First-principles data

Task: estimate the r2SCAN result for the Sn_Mo defect in hexagonal MoC (P-6m2).
Answer: net Bader charge of tin 1.36 e, Sn magnetic moment 0 μB, relaxation volume 5.3 Å³, minimum Sn-C distance 2.34 Å and minimum Sn-Mo distance 2.81 Å

Task: estimate the r2SCAN result for one excess Sn atom in tetragonal TiAlN2 (I41/amd) (ordered alloy, Al-site substitution by the kick-out mechanism).
Answer: net Bader charge of tin 2.23 e, Sn magnetic moment 0 μB, relaxation volume 29.5 Å³ and minimum Sn-N distance 2.08 Å